Within r²SCAN+rVV10, orthorhombic Zn3Te2Se (Imm2) is found to have a V/N of 26.1 Å3/atom.
Within HSE, tetragonal RuLa5Te4 (I4/m) is found to have a V/N of 33.2 Å3/atom.
orthorhombic NbTiO4 (Cmmm) was studied in r²SCAN, where its V/N equals 11.2 Å3/atom.
monoclinic CaGeTe2 (Pm) was studied in r²SCAN, where its V/N equals 31.2 Å3/atom.